With r2SCAN, we obtain for Si4CGe3 (Amm2) an a of 3.745 Å, a cell length b of 7.441 Å, a lattice parameter c of 10.59 Å, a mass density of 3.851 g/cm3, an average nearest-neighbor distance ⟨d_NN⟩ of 2.164 Å and a min. Si–1NN distance of 1.973 Å.

Calculations on SrCuSn (No. 194) with BEEF-vdW yield a cell volume per atom of 28 Å^3/atom.